Computed values

- ScTi₈N₁₁ (scandium titanium nitride) (space group #12): r2SCAN formation energy -1.74 eV per atom
- Mo-Ir-Pt compound MoIrPt₂ (space group #139): r2SCAN formation energy -0.18 eV per atom